Crystal  Symmetry  System  Method  Remark  Result
KLiS  P63/mmc  (11-20) surface, 6.2 Å film  hybrid DFT (HSE06)  -  theoretical band gap 3.03 eV
monoclinic In2Ga3PSb4  Cm  neutral vacancy on the In sublattice (site 1 of 2), vs. pure elements, 30 atoms/cell  DFT (LDA)  doubtful: it includes the strain energy of another functional's geometry  defect formation energy 1.88 eV
In3GaSe4  Pm  sheet, 1 layer  rev-vdW-DF2  doubtful  ionization energy 6.18 eV
trigonal CoAg2Cu  P3m1  -  DFT (r2SCAN)  -  density of states within about 0.4 eV of the Fermi level 0.480 states/eV per atom; spin polarisation near the Fermi level -45.04 %; largest spin moment on one atom 2.056 μB